Calculated properties

At the r2SCAN+rVV10 level, polar orthorhombic (Pca21) ZrO2 with Sr on 3.12% of the cation sites and compensating vacancies on 1.56% of the O sites ((111) film at 0% biaxial strain, one quasi-random Zr31SrO63 cell) shows an effective coordination number of Sr of 6.3, a mean interatomic distance from Sr to its bonded neighbors of 2.444 Å, an effective coordination number of Zr of 6.6, a mean interatomic distance from Zr to its bonded neighbors of 2.143 Å, an effective coordination number of O of 3.3 and a mean interatomic distance from O to its bonded neighbors of 2.144 Å.

At the r2SCAN+rVV10 level, antipolar orthorhombic (Pbca) HfO2 with Sr on 3.12% of the cation sites and compensating vacancies on 1.56% of the O sites (clamped to the polar phase's (111) plane at -1% biaxial strain, in its own lowest orientation, one quasi-random Hf31SrO63 cell) shows an effective coordination number of Sr of 6.2, a mean interatomic distance from Sr to its bonded neighbors of 2.440 Å, an effective coordination number of Hf of 6.7, a mean interatomic distance from Hf to its bonded neighbors of 2.125 Å, an effective coordination number of O of 3.4 and a mean interatomic distance from O to its bonded neighbors of 2.125 Å.